Task: estimate the DD-RSH-CAM result for Ti(i) in rutile germanium oxide (remark: a lower state may be missing; this method missed its lab check on levels).
Answer: ZPL energy for hole capture by the +3 charge state 3.13 eV, relaxation energy for hole capture in charge state +3 1.71 eV, mean phonon energy ħω for hole capture at q = +3 66 meV, classical NMP hole-capture barrier (initial charge state +3) 0.30 eV, E_em (radiative h⁺ capture, initial charge +3) 1.43 eV and spectral width of the emission at T = 300 K (h⁺ capture, initial q = +3) 0.85 eV

Q: What does GGA-PBEsol give for the band of the symmetric Hf-Cl stretch of Cl bonded to Hf (mixed with the skeletal bend at Hf bonded to three Cl and three O; one mode per cell) at the reacting site after the step Ta-O-H* + HfCl4 → Ta-O-HfCl3* + HCl (earlier: TaCl5 binds at O-H and loses Cl as HCl, then H2O replaces the grafted group's Cl with OH, releasing HCl (four times)) on α-cristobalite SiO2(101) surface with 4.9 single silanol groups per nm² (1.6 nm² surface cell) (remark: the product may have lower forms)?
A: The avg. bond length (stretching bonds) is 2.383 Å.

Q: What does LC-ωPBE-D3(BJ)/SMD//B3LYP-D4 give for the aqueous cleavage of the Si-O bond of SiF3-OZr(OH)3 (a cluster model of a silicate of Zr) by OH⁻ (3 further explicit waters, etchant at 1 mol/L, associative path) (remark: this method missed its lab check; includes the metal's uptake of water; the metal may hold too few waters; forms with a further bridge, which can be much lower, were left out)?
A: The Gibbs free energy change for forming the third intermediate (adduct) from the isolated reactants at 25 °C is -83.1 kJ mol⁻¹, the ΔG(TS4) vs. separated reactants (Si–O cleavage, 25 °C) is -46.0 kJ mol⁻¹ and the free energy of the product complex with respect to the isolated reactants at 25 °C is -78.3 kJ mol⁻¹.

Task: estimate the r2SCAN ΔSCF result for the (Y(Al) + Si(Al)) complex in wurtzite aluminum nitride (space group P6_3mc) (charge -1, atom: Y with 5 N at 2.16 to 2.94 Å and 1 Si at 2.72 Å, part of the defect) (remark: such values missed their lab check, which had only other elements).
Answer: Y 3d XPS chemical shift vs. Y on the Al site (q = 0) -1.28 eV, initial-state term of ΔE_B(Y 3d) (reference: Y on the Al site, defect charge 0) -1.02 eV and core-hole screening contribution to the Y 3d binding-energy shift with respect to substitutional Y_Al with charge 0 -0.26 eV

Q: What does HSE give for In-vacancy defect near the interface between Al2O3 and In0.5Ga0.5As(110) (interface 2 (lower In0.5Ga0.5As (110) vs Al2O3), 7.0 Å into In0.5Ga0.5As, site with 4 As bonds) (remark: one site in one model; the defect moves or rebonds away from this site; this method missed its lab check)?
A: The isotropic HFCC (69Ga) of the atom with the largest spin population, charge state +2 is 1714.0 MHz.

Task: estimate the HSE result for the (Y(Zr) + F(O)) complex in zircon (ZrSiO4) (lowest-energy configuration for each charge state) (remark: the supercell may bias an open shell's anisotropy; not checked against measurements).
Answer: change in defect formation energy at -1.5% volumetric strain under hydrostatic deformation, charge state +1, Fermi level at the VBM 196 meV, change in defect formation energy at +1.5% volumetric strain under hydrostatic deformation, charge state +1, Fermi level at the VBM -195 meV, formation energy at +2% (001) biaxial strain relative to the unstrained crystal, charge state +1, Fermi level at the valence band maximum -290 meV, strain-induced shift in formation energy for the lowest-energy defect orientation, uniaxial stress along [100], -1% strain, q = +1, E_F = E_VBM 46 meV and strain-induced shift in formation energy for the lowest-energy defect orientation, uniaxial stress along [100], +1% strain, q = +1, E_F = E_VBM -95 meV

Q: What does LAK on r2SCAN geometries give for an In atom (bonded to 5 O and 1 H; to 5 O without the defect; 2.03 Å from the defect) at interstitial H (charge -1; as H on metal; nearest metals Zn at 1.6 Å, In at 2.0 Å, Zn at 2.4 Å, Zn at 2.6 Å and Zn at 3.2 Å) in amorphous multicomponent oxide with In, Ga and Zn cations in a mole ratio of 5:1:6 (remark: such values missed their lab check, which had only other elements; a learned potential made the glass; usually not the lowest form at this charge; includes a lasting rearrangement of the glass)?
A: The QCC C_Q for In-115 is 250 MHz.

Task: estimate the HISS result for the (O(i) + Ga(Zn)) complex in IGZO (InGaZnO4) (space group P2/m) (cation-ordered structure, total magnetic moment 0 μB for q = +1 and 1 μB for q = 0, metastable configuration at q = +1) (remark: a lower electronic state was found; one charge is never the lowest (negative U); the pair isn't bound at some charges; one vibration describes it poorly; from an extrapolated curve; such values missed their lab check).
Answer: S_HR in charge state 0, from the geometry of charge state +1 150